formula, space group, case, theory, remark, result
lanthanum tantalum nitride (LaTaN3), #14, neutral nitrogen vacancy (VN), r2SCAN, -, ΔM_tot per vacancy 0.00 μB
strontium zirconium oxide (SrZrO3), #63, (001) slab, r2SCAN+rVV10, from the mean of two faces 1.5 eV apart; about 1.3 eV more on a face of like energy; the crystal distorts in a learned potential, E_vac − E_CBM (semilocal DFT) 1.02 eV; IE (semilocal DFT) 5.12 eV
strontium bismuth nitride (Sr3BiN), #194, "neutral nitrogen vacancy (VN), nitrogen chemical potential at its upper limit", r2SCAN, -, defect formation energy 2.88 eV
LiNiBi2, P-3m1, -, r2SCAN, -, mean atomic volume 21.8 Å³/atom